Relaxed structures from a DFT study of the aqueous oxidation of the Si-Si bond of Si(SiH3)(OH)2-SiH3 (a cluster model of silicon) by H2O2; no further explicit waters, one-step oxidation

They can include metastable forms and fragments. Learned potentials proposed many of the starting structures.

The reactants' complex (10 H, 4 O and 3 Si atoms, singlet), relaxed in B3LYP-D4 in a continuum of water:
17
pbc="F F F"
O -0.37 0.928 -1.387
Si 0.013 0.512 0.175
O -1.25 -0.388 0.819
Si 0.334 2.537 1.328
Si 1.822 -0.992 0.237
O -1.27 -1.683 -2.177
O -2.09 -2.202 -1.114
H -0.66 0.166 -1.932
H -2.053 0.076 1.109
H 1.409 3.325 0.671
H -0.92 3.338 1.333
H 0.735 2.258 2.731
H 3.025 -0.373 -0.378
H 1.483 -2.228 -0.521
H 2.145 -1.367 1.639
H -0.506 -2.29 -2.18
H -1.847 -1.616 -0.352

The products' complex (10 H, 4 O and 3 Si atoms, singlet), relaxed in B3LYP-D4 in a continuum of water:
17
pbc="F F F"
O 0.676 0.429 1.838
Si 1.012 -0.518 0.547
O 2.151 -1.548 1.142
Si 1.77 0.712 -1.298
Si -1.812 -1.425 -0.584
O -1.426 2.087 1.477
O -0.31 -1.373 0.09
H -0.084 1.061 1.741
H 2.549 -2.197 0.542
H 2.976 1.51 -0.949
H 0.703 1.645 -1.751
H 2.112 -0.189 -2.431
H -1.76 -0.891 -1.967
H -2.754 -0.609 0.221
H -2.259 -2.836 -0.606
H -1.319 2.587 0.652
H -2.226 1.555 1.334
